*CH3NH2 → *CH3 + *NH2 on the Al-terminated (10-11) facet of Ni2Al3 by rev-vdW-DF2 => dTS(C-N), breaking bond 2.27 Å, magnitude of the TS imaginary frequency with the slab atoms held fixed 551 cm⁻¹, net adsorbate charge at the transition state from Bader analysis -0.62 e, ΔZPE‡ (forward) -0.21 eV
scission of CH3NH* into CH3* and NH* on Al-terminated ZrAl3 (110) in the D0₂₃ (ZrAl3-type) structure by rev-vdW-DF2 => dTS(C-N), breaking bond 2.22 Å, magnitude of the TS imaginary frequency with the slab atoms held fixed 487 cm⁻¹, net adsorbate charge at the transition state from Bader analysis -1.45 e, ΔZPE‡ (forward) -0.17 eV